| Formula | Symmetry | Case | Theory | Remark | Result |
|---|---|---|---|---|---|
| monoclinic ordered CsHgBrI0.5Cl1.5 | Pm | - | GAM | doubtful | reciprocal of the direction-averaged inverse hole effective mass 2.816 m_e |
| FeCo2Pt | - | (100) film, about 7 Å thick | PBEsol | - | a-axis lattice constant 3.621 Å; unit cell dimension b 7.282 Å; average nearest-neighbor distance 2.458 Å; thickness between the outermost atoms 5.518 Å |